According to r2SCAN+D3(BJ)-ATM, Ti-site Ga (Ga(Ti)) in O5 Ti1 W1 (space group #25) (12.5% Ga) has a calculated largest eigenvalue gap in the neighborhood of the Fermi level of 0.562 eV and a calculated energy of the lowest unoccupied state relative to the highest occupied state of 0.000 eV.
At the DFT-r2SCAN level, the (11-20) Co2 Ir1 Ni1 surface (space group #187) (5.2 Å film) shows a surface formation energy of 2.5 J/m2.
At the BLYP level, a sheet of H2Cd2O3 shows an ionization potential of 3.6 eV.
At the DFT-r2SCAN level, a (001) film of Pd2AuCu2 (about 9 Å thick ({110} on the underlying tetragonal axes), with Pt for the outermost Pd) shows a workfunction of 5.2 eV.
At the DFT-HSE06 level, K2 Nb1 O6 Ru1 (space group #225) (remark: doubtful: the cells may be in different spin or electronic states, so their differences needn't come from the stated change) shows an electronic density of states near the Fermi level (within about 0.4 eV) of 0.448 states/eV per atom.
At the DFT-PBEsol level, Al substituting for B (site 2 of 3) in KB3S5 (space group P1) (1 in 12) shows an energy of substitution of -0.8 eV.
According to DFT-PBEsol, W substituting for Ta in Ti3TaIn2C2 (space group P3m1) (1 in 4) has an electronic density of states near the Fermi level (within about 0.4 eV) of 0.356 states/eV per atom.
At the DFT-r2SCAN level, a neutral Mo vacancy (next to 4 Mo and 4 Ta) in Ta2Mo3 (space group R-3m) (35-atom cell, Ta-rich) shows an E_form of 4.0 eV.
At the DFT-PBEsol level, a neutral Ni-on-Co antisite in Co4NiSi5 (space group P4/m) (30-atom cell) shows an electronic density of states near the Fermi level (within about 0.4 eV) of 0.540 states/eV per atom, a spin polarization near EF of -1.39 %, a net μ_spin per cell of 0.475 μB and a highest spin moment of any atom of 0.084 μB.
At the mBEEF level, La4 S1 Se5 (space group #71) (remark: doubtful) shows a directionally averaged hole effective mass (harmonic mean) of 0.858 mₑ.
At the DFT-HSE06 level, the (100) surface of Hf2CuGe (space group P21/m) (9.9 Å film) shows an electronic density of states near the Fermi level (within about 0.2 eV) of 0.373 states/eV per atom.
At the DFT-HSE06 level, Si-site B (B(Si)) (site 2 of 2) in C5 Nb2 Si2 Zr1 (space group #156) (1 in 8) shows an energy of substitution of 2.7 eV.